First-principles data

bare ruthenium(0001) versus amorphous HfO₂, OH coverage 6.7 nm⁻², initial uptake of (cyclopentadienyl)tris(dimethylamido)hafnium after the inhibitor 3-hexyne (100 Pa; a layer with a one-molecule gap in each cell wherever it stays), at 10 Pa precursor by transition-state theory on rev-vdW-DF2//r²SCAN+rVV10 (no better than guessing on published processes) (remark: this method missed its lab check on sticking probabilities; first steps on ideal surfaces, not a film's selectivity; one patch of a glass that a learned potential made; this approach missed its lab check on selectivity; uptake on Ru(0001) is rough) -> log10 of the relative uptake rate on Ru(0001) versus HfO₂ at 150 °C -15.4, log10 of the relative uptake rate on Ru(0001) versus HfO₂ at 250 °C -14.5, log10 of the relative uptake rate on Ru(0001) versus HfO₂ at 350 °C -13.6